DFT results

DFT-r2SCAN predicts that CuNiSrZn in #160 has a DOS within ~0.2 eV of E_F of 0.449 states/eV per atom and an avg. Fermi velocity v_F of 5.247 10⁵ m/s.

PET-MAD-S 1.6 (machine-learned potential) gives Au3FrK2Sb2 in #166 a bulk modulus B of 24 GPa.